Computed values

At the RPBE on r2SCAN geometries level, Ti substituting for Pd in amorphous Pd₈₀Si₂₀ (mean of the per-site values) (remark: not checked against measurements; a learned potential made the glass; sites were chosen for an easy hop of the host's atom) shows a binding energy to a neighboring Pd vacancy (positive = attractive) of -0.14 eV and a ΔE‡ for the hop into a neighboring Pd vacancy of 0.39 eV.